DFT results

Compound & System & Method & Remark & E$_{th}$ (thermochemical, 0 K) [eV] \\
\hline
reaction SiHClI(g) + e⁻ → SiHCl(g) + I⁻(g) & - & B2GP-PLYP-D3(BJ)//ωB97X-D3(BJ) & not checked against measurements & -0.95 \\
gas-phase dissociative electron attachment e⁻ + InH2(NHMe) → InH(NHMe) + H⁻ & - & CCSD(T)//ωB97X-D3(BJ) & not checked against measurements & 2.35 \\
the gas-phase dissociative electron attachment e⁻ + W(OH)3 → W(OH)2 + OH⁻ & - & B2GP-PLYP-D3(BJ)//ωB97X-D3(BJ) & not checked against measurements; a ground state's spin is unsure & 2.46 \\
gas-phase dissociative ionization e⁻ + Ru(allyl)I(CO) → Ru(allyl)(CO)⁺ + I + 2 e⁻ & - & ωB97M-V//ωB97X-D3(BJ) & not checked against measurements & 9.67 \\
the gas-phase dissociative ionization e⁻ + SOCl → SCl⁺ + O + 2 e⁻ & - & PBE0-D3(BJ)//ωB97X-D3(BJ) & not checked against measurements & 14.33 \\
gas-phase dissociative electron attachment e⁻ + PEt3 → PEt2 + C2H5⁻ & - & r2SCAN-D4//ωB97X-D3(BJ) & not checked against measurements & 3.11 \\
gas-phase dissociative ionization e⁻ + Si(nPr)Cl → SiCl + nPr⁺ (rearranged) + 2 e⁻ & - & B2GP-PLYP-D3(BJ)//ωB97X-D3(BJ) & not checked against measurements & 10.10 \\
ionizing electron–GeH(NH$_{2}$) collision in the gas phase that yields the GeH cation, a neutral NH$_{2}$ fragment and 2 free electrons & - & CCSD(T)//ωB97X-D3(BJ) & not checked against measurements & 11.54 \\
formation of the MoCl$_{4}$(NCO)⁺/Cl⁻ ion pair in electron collisions with free MoCl$_{5}$(NCO) molecules & - & ωB97M-V//ωB97X-D3(BJ) & not checked against measurements & 6.62 \\
reaction SeO(OH)(g) + e⁻ → Se(OH)(g) + O⁻(g) & - & ωB97M-V//ωB97X-D3(BJ) & not checked against measurements & 2.57 \\
H-atom loss on electron ionization of gaseous CH$_{2}$FCH$_{2}$ (products: C$_{2}$H$_{3}$F⁺ + H + 2 e⁻) & parent molecule: 2-fluoroethyl radical & ωB97M-V//ωB97X-D3(BJ) & not checked against measurements & 11.45 \\
the gas-phase dissociative electron attachment e⁻ + GeF2Cl2 → GeFCl2 + F⁻ & - & PBE0-D3(BJ)//ωB97X-D3(BJ) & not checked against measurements & 1.76 \\